Simulation summary

zinc-blende GaAs (F-43m, #216), point defect Ta_Ga, charge +1, spin 1/2, about D2d symmetry, nucleus: Ga with 4 As at 2.44 to 2.48 Å, 4.05 Å from the atom with the most spin, mean of 8 alike
functional: HSE06
remark: the isotropic part lacks core polarization
isotropic hf interaction constant a of ⁶⁹Ga: 100 MHz
axial hyperfine coupling constant b of ⁶⁹Ga (with A∥ = a + 2b): 4.09 MHz

wurtzite GaN, nearest-neighbor V_N–Mn_Ga pair, charge +3, spin 2, about Cs symmetry, nucleus: Ga with 4 N at 1.93 to 1.99 Å, 3.12 Å from the atom with the most spin, mean of 2 alike
functional: PBEsol on HSE06 geometries
remark: the isotropic part lacks core polarization
isotropic hf interaction constant a of ⁶⁹Ga: 17.9 MHz
axial hyperfine coupling constant b of ⁶⁹Ga (with A∥ = a + 2b): 1.46 MHz

β-Ga2O3 (C2/m, #12), nearest-neighbor Si_Ga–Mg_Ga pair, charge +1, spin 1/2, on the Ga site with 4 O at a mean 1.84 Å and the Ga site with 6 O at a mean 2.00 Å, about C1 symmetry, nucleus: Ga with 4 O at 1.82 to 1.86 Å, 3.27 Å from the atom with the most spin
functional: DD-PBE0 on HSE06 geometries
remark: the isotropic part lacks core polarization
isotropic hf interaction constant a of ⁶⁹Ga: -4.26 MHz
axial hyperfine coupling constant b of ⁶⁹Ga (with A∥ = a + 2b): 0.40 MHz